According to DFT (PBEsol), PbMnMgF6 (P312) has a mean electron mass of 0.65 electron masses.
According to r2SCAN+rVV10, C$_{32}$H$_{34}$N$_2$O$_2$S$_2$ (P$\bar{1}$, triclinic) (at 1.5 GPa) (remark: doubtful) has a mean electron mass of 1.93 electron masses.
At the HSE06 hybrid DFT level, SrPb2SnTe3S (Pm) shows a mean electron mass of 0.32 electron masses.
According to r2SCAN+D3(BJ), C2N2O6S2 (C2/c) (at 3 GPa) has a mean electron mass of 3.06 electron masses.
At the DFT-LDA level, GaAgSTe (Ima2, orthorhombic) (at 4.5 GPa) shows a mean electron mass of 0.26 electron masses.
At the r2SCAN+D3(BJ) level, ZrSn$_3$S$_3$Se$_5$ (Cm, monoclinic) (remark: doubtful: the gap is so narrow that the bands may be inverted) shows a mean electron mass of 0.56 electron masses.
At the DFT (PBEsol) level, ZnHgCd$_4$Te$_6$ (P3m1, trigonal) (remark: doubtful: the gap is so narrow that the bands may be inverted) shows a mean electron mass of 0.03 electron masses.
At the DFT (PBEsol) level, Al$_4$InP$_2$As$_3$ (I$\bar{4}$m2, tetragonal) (remark: doubtful) shows a mean electron mass of 0.29 electron masses.